Formula; System; Method; Remark; Effective coordination number in cation layer 7, counted from the surface with the higher vacuum level; Effective coordination number in cation layer 8, counted from the surface with the higher vacuum level
freestanding (001)-oriented monoclinic Hf0.5Zr0.5O2 (P21/c) thin film with a thickness of 8 cation layers; Hf and Zr ordered in alternating planes, 2 × (O → 2 F) per face per 27 Å² surface cell; r2SCAN+rVV10; not checked against measurements; 6.8; 6.6